First-principles data

* PbSb₂O₆ (C2/m, #12): DFT-PBEsol transverse sound velocity vt of the polycrystalline aggregate 2.509 km s⁻¹, ΘD (elastic) 336.1 K